{"compound": "Ca4AuCu", "space_group": "I422", "system": "-1% biaxial strain in the (001) plane", "method": "r2SCAN", "out-of-plane strain ε_⊥ for the (001) orientation [%]": 0.628}
{"compound": "tetragonal ordered MgSe₀.₅Te₀.₅", "space_group": "No. 122", "system": "+2.4% equibiaxial strain in (001)", "method": "r2SCAN", "out-of-plane strain ε_⊥ for the (001) orientation [%]": -3.396}
{"compound": "tetragonal In₃BN₂P₂", "space_group": "No. 115", "system": "-0.75% equibiaxial strain in (001)", "method": "r2SCAN", "out-of-plane strain ε_⊥ for the (001) orientation [%]": 0.721}
{"compound": "beta-cristobalite SiO₂", "space_group": "No. 122", "system": "+0.8% equibiaxial strain in (001)", "method": "HSE06", "out-of-plane strain ε_⊥ for the (001) orientation [%]": -0.371}
{"compound": "tetragonal In₃MgBa", "space_group": "No. 119", "system": "+0.5% equibiaxial strain in (001)", "method": "r2SCAN", "out-of-plane strain ε_⊥ for the (001) orientation [%]": -0.314}
{"compound": "tetragonal NaHS", "space_group": "No. 87", "system": "-1.2% equibiaxial strain in (001)", "method": "r2SCAN", "out-of-plane strain ε_⊥ for the (001) orientation [%]": 0.105}
{"compound": "tetragonal Pd₄Nb", "space_group": "No. 87", "system": "-0.5% equibiaxial strain in (001)", "method": "r2SCAN", "out-of-plane strain ε_⊥ for the (001) orientation [%]": 0.673}
{"compound": "BaNi2P2", "space_group": "I4/mmm", "system": "+3.6% biaxial strain in the (001) plane", "method": "PBEsol", "out-of-plane strain ε_⊥ for the (001) orientation [%]": -4.009}
{"compound": "tetragonal SnZnCdSe₄", "space_group": "No. 82", "system": "+2% equibiaxial strain in (001)", "method": "r2SCAN", "out-of-plane strain ε_⊥ for the (001) orientation [%]": -2.264}
{"compound": "tetragonal Co₂CaSiSb", "space_group": "No. 107", "system": "-2.4% equibiaxial strain in (001)", "method": "r2SCAN", "out-of-plane strain ε_⊥ for the (001) orientation [%]": 2.891}
{"compound": "tetragonal YC₂", "system": "-1% equibiaxial strain in (001)", "method": "r2SCAN", "out-of-plane strain ε_⊥ for the (001) orientation [%]": 0.115}
{"compound": "D022 TaNi3", "space_group": "I4/mmm", "system": "-1.2% biaxial strain in the (001) plane", "method": "r2SCAN", "out-of-plane strain ε_⊥ for the (001) orientation [%]": 1.183}